Simulation summary

1. orthorhombic ordered Sc0.375Ga0.375Al0.25N (Cmm2), neutral gallium vacancy (site 2 of 2), simulation box of 32 atoms: DFT (LDA) (remark: doubtful: the moment doesn't fit the electron count, so bands are partly filled on this k-mesh) calculated maximum gap around the Fermi energy 1.281 eV, calculated HOMO-LUMO gap 0.000 eV
2. tetragonal BaSr2Hf3O9 (P4/mmm), tantalum at the hafnium position (site 1 of 2), 1 of 6 replaced: optPBE-vdW calculated maximum gap around the Fermi energy 3.054 eV, calculated HOMO-LUMO gap 0.000 eV
3. monoclinic KYSiS4 (P21), bismuth at the silicon position, 1 of 4 replaced: DFT (LDA) calculated maximum gap around the Fermi energy 1.659 eV, calculated HOMO-LUMO gap 0.153 eV
4. rhombohedral Na2SrSnCl6 (R3), zinc at the sodium position (site 1 of 2), 1 of 8 replaced: r2SCAN+rVV10 calculated maximum gap around the Fermi energy 2.277 eV, calculated HOMO-LUMO gap 1.140 eV
5. gamma-CuMoO4: M08-SO (remark: doubtful: the run may have ended in a false, metastable or unconverged electronic or spin state) calculated maximum gap around the Fermi energy 7.013 eV, calculated HOMO-LUMO gap 7.013 eV
6. InAlSe3, arsenic at the selenium position (next to 3 Al) in a sheet, 2.78% As substitution: DFT-HSE06 (remark: doubtful: the k-mesh, or the interpolation on it, may be too coarse) calculated maximum gap around the Fermi energy 2.072 eV
7. scheelite-type ZrGeO4, bismuth at the zirconium position, 12.5% Bi substitution: DFT-PBEsol calculated maximum gap around the Fermi energy 2.808 eV, calculated HOMO-LUMO gap 0.000 eV
8. triclinic In6GaP4As3 (P1): DFT-HSE06 calculated maximum gap around the Fermi energy 0.968 eV, calculated HOMO-LUMO gap 0.968 eV
9. tetragonal Ga4GeSb2Te (I-42m): HSEsol calculated maximum gap around the Fermi energy 0.765 eV, calculated HOMO-LUMO gap 0.765 eV
10. orthorhombic SrSnO3 (Imma), sulfur at the oxygen position (3-fold site), 4.17% S substitution: HISS calculated maximum gap around the Fermi energy 4.031 eV, calculated HOMO-LUMO gap 4.031 eV [lab value: undoped SrSnO3 (perovskite, Pnma): optical gap 4.06 eV]
11. orthorhombic ScNiAlO4 (Imma), neutral aluminum vacancy, simulation box of 28 atoms: DD-r2SCANH (remark: not the ground state) calculated maximum gap around the Fermi energy 1.996 eV, total spin moment m_s of the cell 5 Bohr magnetons, maximum site-projected spin moment 1.478 Bohr magnetons
12. cubic Ca2Sb2O7 (Fd-3m), neutral calcium on the antimony site, simulation box of 44 atoms: DFT-HSE06 calculated maximum gap around the Fermi energy 2.126 eV, calculated HOMO-LUMO gap 0.135 eV, total spin moment m_s of the cell 3 Bohr magnetons, maximum site-projected spin moment 0.778 Bohr magnetons [lab value: undoped Ca2Sb2O7 (weberite, Imma): band gap 3.9 eV]